Computed values

compound  space group  case  method  result  lab value
Na2Pd3O4  Immm  (011) surface, ending in half a plane of Pd over O  r²SCAN  specific surface energy 1.32 J/m²  -
SiO2  C2221  (110) surface, ending in O over Si, from the bulk band edges  r²SCAN  ionization potential (IP) 9.40 eV  SiO2 (amorphous): ionisation energy 9.4 eV